Calculations on Be/Sn co-doped zinc-blende GaN (4.17% Be and 4.17% Sn, as fractions of cation sites) (stress-free, one quasi-random Ga44Be2Sn2N48 cell) with HSE06 on r²SCAN+rVV10 geometries (remark: not checked against measurements) yield an energy relative to the wurtzite phase of 26.2 meV per formula unit.

Calculations on GaN in the NaCl (B1) structure containing 16.7% magnesium and 16.7% tin on the metal sites (stress-free, one quasi-random Ga32Mg8Sn8N48 cell) with PBEsol (remark: the same calculation in r2SCAN+rVV10 missed its lab check) yield an energy relative to the wurtzite phase of 532.2 meV per formula unit.